[DFT (r2SCAN)] Zr3ON (C2/m, monoclinic): cell volume per atom = 14.5 Å³/atom
[r2SCAN+U] Ni3AlO6 (R3): cell volume per atom = 9.0 Å³/atom
[r2SCAN+rVV10] Ac2Cu (Pnma, orthorhombic): cell volume per atom = 33.7 Å³/atom
[r2SCAN+rVV10] KPt2Se3 (R-3m, rhombohedral): cell volume per atom = 24.9 Å³/atom
[rev-vdW-DF2] SbSiTe3 (R-3): cell volume per atom = 32.2 Å³/atom
[DFT-PBEsol] Ni7Ir (Fm-3m, cubic): cell volume per atom = 10.9 Å³/atom
[DFT (r2SCAN)] Pt3Bi2Se2 (C2/m, monoclinic): cell volume per atom = 23.1 Å³/atom
[DFT (r2SCAN)] TiPt5P (P4/mmm, tetragonal): cell volume per atom = 15.2 Å³/atom
[r2SCAN+rVV10] SrSn3Te4 (Pm-3m): cell volume per atom = 33.3 Å³/atom
[DFT (r2SCAN)] Mg2In3CrS8 (R-3m, rhombohedral): cell volume per atom = 21.6 Å³/atom
[r2SCAN+rVV10] Pr3GaTe2 (Fddd, orthorhombic): cell volume per atom = 31.6 Å³/atom
[r2SCAN+rVV10] Ta2Pt3S8 (Pbam, orthorhombic): cell volume per atom = 19.8 Å³/atom